Simulation summary

## AlIr (space group Pm-3m), N atoms dispersed at random in the lattice interstices, 6.1 per 100 lattice sites, begun on the site that a DFT search chose
r2SCAN on PBEsol geometries results
remark: the interstitials may not be on their most stable site; many interstitials left their starting site; a cell changed shape, which a film might not allow; not fully relaxed
approximate percentage of the projected density of states at E_F on Ir atoms: 95 %
approximate percentage of the projected density of states at E_F on Al atoms: 2 %
approximate percentage of the projected density of states at E_F on N atoms: 3 %

## bare C54 TiSi2(001) surface, MoOCl4 adsorbed, 1.57 nm² cell
optB88-vdW//r2SCAN+rVV10 results
remark: not checked against measurements; a lower, reacted state exists; the slab has a lower form
molecular ΔE_ads (negative for binding): -6.39 eV

## hydrogenated amorphous silicon (a-Si:H) containing 10% hydrogen (H12Si108 supercell), one H2O molecule, at one cell's bottleneck, in a ring of 10 Si atoms, centred 1.96 Å from the nearest atom of the undisturbed glass, closest contact O to Si 1.94 Å
r2SCAN+rVV10 results
remark: not checked against measurements; a learned potential made the glass; bonds of the glass change; for the intact gas, which may also react with the glass; the gas is partly an ion, which semilocal DFT favours; a lower path may be missing
E_a for permeation (highest transition state on the easiest route through the glass vs. the free gas): 2.64 eV
migration barrier from the lowest-energy site to the highest saddle point on the most favorable path through the glass: 3.13 eV
ΔZPE (permeation barrier): 0.00 eV

## aqueous oxidation of the Si-Si bond of SiH(OSiH3)(SiH3)-SiH3 (a cluster model of silicon's native oxide) by peracetic acid, 3 further explicit waters, etchant at 1 mol/L, multistep oxidation
PBE0-D3(BJ)/SMD//B3LYP-D4 results
remark: this method missed its lab check
relative Gibbs energy of the pre-reactive complex (25 °C, separated reactants as zero): 25.2 kJ mol⁻¹
ΔG‡(TS1) relative to separated reactants (Si–O formation + 2 H transfers, 25 °C): 62.8 kJ mol⁻¹
G_rel of the intermediate (adduct, 25 °C, separated reactants as reference): 57.4 kJ mol⁻¹
Gibbs free energy of TS2 (Si–O bond formation, Si–Si and O–O bond cleavage) relative to the separated reactants at 25 °C: 78.2 kJ mol⁻¹
Gibbs free energy change from the separated reactants to the product complex at 25 °C: -476.5 kJ mol⁻¹